Formula, Space group, Theory, Remark, Result
CoBiF6, "P-1, triclinic", r²SCAN+U, -, Vzz(Bi) 4.95 ×10²¹ V/m²; EFG asymmetry (Bi) 0.86; absolute value of the nuclear quadrupole coupling constant of bismuth 50.5 MHz; highest ν_NQR(Bi) 7.89 MHz
NbAs(001) on an ErAuSn(100) substrate, -, r²SCAN+rVV10, this method failed a lab check: work of separation, work per unit area to separate the interface into two free surfaces 1.12 J/m^2